DFT results

Formula; Space group; System; Functional; Remark; Width-normalized ballistic conductance [G₀/nm]; Sharvin conductance per unit cross section G_Sh/A [×10¹⁵ S/m²]; Ballistic conductance per unit area relative to bulk; Relative conductivity σ/σ_bulk (constant-τ approximation, same τ for both)
gold; Fm3̄m, no. 225; isolated 1.19 nm thick (111) slab, 5 monolayers, 300 K, transport along [101̄]; PBEsol + non-self-consistent spin-orbit coupling on rescaled r2SCAN geometries; not checked against measurements; 14.3; 0.943; 1.03; 0.968